{"compound": "Mg₃Cd₃SeTe₅", "space_group": "P3m1, No. 156", "system": "+1.2% (101̄0) biaxial strain", "method": "PBEsol", "cell volume per atom [Å^3/atom]": 33.1}